Computed values

- Zr diffusion along the Σ7 (21-30)[0001] symmetric tilt grain boundary in hcp Ru: RPBE (remark: the same calculation in r2SCAN missed its lab check) solute segregation energy from the preferred site in bulk ruthenium (negative for binding) -2.02 eV